DFT results

HSE06+D3 gives ordered W0.5Mo0.5S1.5Se0.5 in P2/m (remark: doubtful) an electron effective mass of 0.57 m₀. r2SCAN+D3(BJ)-ATM predicts that a nanosheet of InSbS2Se in P2_1/m (2L) has a conduction band minimum below the vacuum level of 4.31 eV. SOGGA gives the (101) surface of CaMg5La4 in P4/mmm (15.4 Å film) (remark: doubtful: it includes the strain energy of another functional's geometry) a surface energy per unit area of 0.95 J m⁻². BEEF-vdW predicts that Mg replacing In (Mg_{In}) in ZrZnInAl in Pmmm (1 of 8 replaced) has a mean density of states in a window of roughly ±0.4 eV centred on EF of 0.288 states/eV per atom. r2SCAN predicts that Ca2In4O7N in P1 (middle pair) (remark: doubtful: it includes the strain energy of another functional's geometry) has a pairwise interaction energy ΔE_int (positive = repulsive) of 0.067 eV. r2SCAN+rVV10 predicts that Al replacing Cd (Al_{Cd}) (next to 3 S and 1 Se) in Mg3Cd3S2Se4 in P3m1 (1 of 12 replaced) (remark: doubtful: the moment doesn't fit the electron count, so bands are partly filled on this k-mesh) has a calculated maximum gap around the Fermi energy of 1.261 eV and a calculated gap between the highest occupied and lowest unoccupied levels of 0.000 eV. PBEsol gives the (11-20) surface of WRuB4 in P-6m2 (5.8 Å film) a work function of 4.80 eV. HSEsol predicts that a (100)-oriented surface of dicalcium cuprate in Immm (t_film = 6.5 Å) has a work function of 2.78 eV. sX-LDA gives a neutral Al-on-Y antisite defect (Al_{Y}) in LaYZnAl in F-43m (periodic cell with 32 atoms) a mean density of states in a window of roughly ±0.4 eV centred on EF of 0.656 states/eV per atom. r2SCAN gives In replacing Mg (In_{Mg}) (next to 2 Au, 8 Mg and 2 Pd) in Mg8PdAu2 in Immm (1 of 32 replaced) a mean density of states in a window of roughly ±0.4 eV centred on EF of 0.310 states/eV per atom. HSE06 gives Sr3Au2Al7 in R-3m a mean density of states in a window of roughly ±0.4 eV centred on EF of 0.339 states/eV per atom. r2SCAN+SOC gives a (100)-oriented surface of YIr2GaSi in P4/nmm (t_film = 8.1 Å) a work function of 4.21 eV. LDA predicts that As replacing P (As_{P}) in H3Sn2PCO3Cl2 in P-1 (1 of 4 replaced) has a calculated maximum gap around the Fermi energy of 3.238 eV and a calculated gap between the highest occupied and lowest unoccupied levels of 3.238 eV. r2SCAN gives K2PdH3Cl in Amm2 a volume per atom of 19.0 Å3/atom. HSE06 gives a neutral O vacancy (site 9 of 10) in K2Cr3O10 in P21/c (60-atom cell) a calculated maximum gap around the Fermi energy of 3.417 eV and a calculated gap between the highest occupied and lowest unoccupied levels of 3.417 eV. PBEsol gives ordered YSn0.75Si1.25 in C2 a density ρ of 5.281 g/cm^3, a mean nearest-neighbor separation of 2.635 Å, a cell parameter a of 5.592 Å, a lattice parameter b of 17.19 Å, a unit-cell parameter c of 5.575 Å and an interaxial angle β in the conventional cell of 90.89 degrees. PBEsol gives ordered Sn0.5Si3Ge1.5C2 in P1 a mean density of states in a window of roughly ±0.4 eV centred on EF of 0.175 states/eV per atom. HSE06 predicts that a (110)-oriented surface of Hf5NbFe4 in P4/mmm (t_film = 6.6 Å) has a work function of 4.40 eV. HSE06 gives Zr2TiAl3 in P6_3/mmc a calculated bandgap energy of 0.00 eV. r2SCAN gives a (100)-oriented surface of ZrTi2SiO8 in Cmmm (t_film = 9.5 Å) an ionization potential of 7.09 eV. HSE06 gives a neutral interstitial H atom (H_{i}) in BaScP2O8 in P-3m1 (36-atom supercell, referenced to the pure elements) (remark: doubtful: it includes the strain energy of another functional's geometry) an E_f of -3.60 eV. MACE-MPA-0 (machine-learned potential) gives LaAu2GaSn in P4/nmm (remark: without LO-TO splitting) a top zone-centre optical mode of 188 cm^-1. r2SCAN+SOC gives TiMo5Al2 in R-3m a mean density of states in a window of roughly ±0.4 eV centred on EF of 1.072 states/eV per atom. PBEsol gives Ta10IrPd in P-1 a bulk modulus of 228 GPa.